1. CH₂C* dissociation to CH₂* + C* on δ-Ni₂Si(100) (Ni termination, b < a < c setting): RPBE//rev-vdW-DF2 barrier height from the adsorbed reactant to the transition state 1.68 eV
2. CH₂CHCH₂(ads) → CH₂CCH₂(ads) + H(ads) on the Ir(111) surface: RPBE//rev-vdW-DF2 barrier height from the adsorbed reactant to the transition state 0.49 eV
3. reaction Al(N(CH3)2)(hfac)* → Al(hfac)* + N(CH3)2* on Al-terminated θ-CuAl2(001), hfac: hexafluoroacetylacetonate: RPBE//rev-vdW-DF2 (remark: the barrier may be far too high, as the path may not begin at the reactant's lowest pose) barrier height from the adsorbed reactant to the transition state 1.45 eV
4. elementary step (CH₃)₃CNH* + * → (CH₃)₃CN* + H* on tetragonal WSi₂(112) with Si termination: rev-vdW-DF2 (remark: this method missed its lab check) barrier height from the adsorbed reactant to the transition state 1.48 eV
5. the reaction Ti(NH2)(HF)F3* → Ti(NH2)F3* + HF* on N/Ti-terminated TiN(100): optB88-vdW//rev-vdW-DF2 (remark: the same calculation in rev-vdW-DF2 missed its lab check; freeing the products takes more than this barrier; a reactant or product has no intact minimum) barrier height from the adsorbed reactant to the transition state 0.18 eV
6. reaction Ru(PhEt)(chd)* → Ru(chd)* + PhEt* on Ru(10-11), PhEt: ethylbenzene, chd: 1,3-cyclohexadiene: optB88-vdW//rev-vdW-DF2 (remark: the same calculation in rev-vdW-DF2 missed its lab check; the path may rise further; only an estimate, as no saddle converged) barrier height from the adsorbed reactant to the transition state 0.80 eV, E_a,app (from the gas-phase reactant) -1.31 eV
7. CO loss from RhCl(CO)₂* to give RhCl(CO)* and CO* on Rh(111) with a pre-existing adlayer of 7.9 CO per nm², 1.01 nm² of surface per periodic cell: r²SCAN+rVV10//rev-vdW-DF2 (remark: the same calculation in rev-vdW-DF2 missed its lab check on clean surfaces' barriers; an adsorbed state may be short-lived; the slab's lower magnetic state isn't used) barrier height from the adsorbed reactant to the transition state 0.33 eV
8. elementary step SiClF* + * → SiCl* + F* on tetragonal MoSi₂(112) with Si termination: rev-vdW-DF2 (remark: this method missed its lab check; the saddle has no imaginary mode on a rigid slab; the surface itself rearranges) barrier height from the adsorbed reactant to the transition state 0.68 eV